{"formula": "orthorhombic Ag1 Cu5 Sb2", "sg": "Amm2, orthorhombic", "xc": "PET-OMat-S (machine-learned potential)", "volume [Å³ per atom]": 16.1}
{"formula": "rhombohedral ordered SnS₁.₂₅Se₀.₇₅", "sg": "R3m, rhombohedral", "case": "ε_biax = -0.8% in the (0001) plane", "xc": "MACE-MPA-0 (machine-learned potential)", "energy relative to the unstrained cell [meV/atom]": 0.922, "mean in-plane stress, positive in tension [GPa]": -0.714}